amorphous multicomponent oxide with In, Ga and Zn cations in a mole ratio of 3:2:1, O atom (bonded to 2 In and 1 Zn; 2.77 Å from the defect) at an O vacancy holding one H (charge -1; as H on metal; the missing O was bonded to 3 In and 1 Ga; nearest metals Ga at 2.0 Å, In at 2.3 Å, In at 2.3 Å, In at 2.8 Å and Zn at 3.5 Å) by HSE06 on r²SCAN geometries (remark: such values missed their lab check; a learned potential made the glass; it may ionize in a larger cell; metals trap two of the electrons, and in HSE06 such forms are almost never as stable as charge +1; includes a lasting rearrangement of the glass) → quadrupole coupling C_Q of ¹⁷O 5.58 MHz